{"compound": "H/Si0.5Ge0.5(100)-(2×1) with two H per dimer, one on each atom", "system": "C atom (bonded to 2 H, and to Si and Ge of the surface) of intact adsorbed CH2, surface coverage 0.82 nm⁻²", "method": "r2SCAN+rVV10", "remark": "one random arrangement of the alloy; partly dissociated, with a bond stretched by over 18%; at best metastable, as a reacted form is lower; a bond of the surface opens", "bond distance R(C–H) [angstrom]": 1.10, "C–Si bond length to the surface [angstrom]": 1.89, "C–Ge bond length to the surface [angstrom]": 1.99, "Δz above the uppermost heavy atom of the adsorbate-free surface [angstrom]": 1.0}
{"compound": "clean Ge(100)-p(2×2) with buckled dimers", "system": "C atom (bonded to H, 2 C and Pt) of intact adsorbed Pt(MeCp)Me3, surface coverage 0.78 nm⁻²", "method": "r2SCAN+rVV10", "remark": "partly dissociated, with a bond stretched by over 18%; at best metastable, as a reacted form is lower", "bond distance R(C–H) [angstrom]": 1.08, "d_min(C–C) [angstrom]": 1.38, "upper end of the C–C bond-length range [angstrom]": 1.47, "bond distance R(C–Pt) [angstrom]": 2.49, "Δz above the uppermost heavy atom of the adsorbate-free surface [angstrom]": 2.8}
{"compound": "bixbyite-phase In2O3(111) after hydroxylation, with 3.4 OH/nm² in bridging positions", "system": "C atom (in C2H6In; bonded to 3 H and In; C-In 2.14 Å) of the adsorbed product of the step O-H* + InMe3 → O-InMe2* + CH4, surface coverage 0.56 nm⁻²", "method": "r2SCAN+rVV10", "remark": "the product may have lower forms", "bond distance R(C–H) [angstrom]": 1.09, "Δz above the uppermost heavy atom of the adsorbate-free surface [angstrom]": 2.2}
{"compound": "a-SiO2 (4.1 F/nm²)", "system": "C atom (bonded to 3 H and C) of intact adsorbed BuNH2, surface coverage 0.69 nm⁻²", "method": "r2SCAN+rVV10", "remark": "one small patch, and a learned potential made the glass; the surface is metastable, as it has a lower form", "bond distance R(C–H) [angstrom]": 1.09, "bond length d(C-C) [angstrom]": 1.52, "Δz above the uppermost heavy atom of the adsorbate-free surface [angstrom]": 2.3}
{"compound": "clean Mo(110)", "system": "C atom (in C4H12N2Ti; bonded to 3 H and N; C-N 1.46 Å; one of 3 alike) of the adsorbed product of the step Ti(NMe2)3* → Ti(NMe2)2* + NMe2* (earlier: Ti(NMe2)4 dissociates at its bond to NMe2), surface coverage 0.89 nm⁻²", "method": "r2SCAN+rVV10", "remark": "the product may have lower forms", "bond distance R(C–H) [angstrom]": 1.10, "Δz above the uppermost heavy atom of the adsorbate-free surface [angstrom]": 2.9}
{"compound": "clean Pd(111)", "system": "C atom (bonded to H, N and C, and to Pd of the surface; one of 2 alike) of intact adsorbed pyridine, surface coverage 0.95 nm⁻²", "method": "r2SCAN+rVV10", "bond distance R(C–H) [angstrom]": 1.09, "bond distance R(C–N) [angstrom]": 1.38, "bond length d(C-C) [angstrom]": 1.42, "C–Pd bond length to the surface [angstrom]": 2.21, "Δz above the uppermost heavy atom of the adsorbate-free surface [angstrom]": 2.1}
{"compound": "hydroxylated α-Al2O3(0001), with 15.3 bridging OH per nm²", "system": "C atom (bonded to 3 H and C; one of 6 alike) of intact adsorbed Al(iBu)3, coverage 0.73 per nm²", "method": "r2SCAN+rVV10", "bond distance R(C–H) [angstrom]": 1.09, "bond length d(C-C) [angstrom]": 1.53, "Δz above the uppermost heavy atom of the adsorbate-free surface [angstrom]": 4.0}
{"compound": "CoSi2(111) without adsorbates, its outer trilayer consisting of one Co plane between two Si planes", "system": "C atom (bonded to 3 H and Al) of intact adsorbed AlMeCl2, surface coverage 0.91 nm⁻²", "method": "r2SCAN+rVV10", "remark": "at best metastable, as a reacted form is lower", "bond distance R(C–H) [angstrom]": 1.09, "bond distance R(C–Al) [angstrom]": 1.94, "Δz above the uppermost heavy atom of the adsorbate-free surface [angstrom]": 3.3}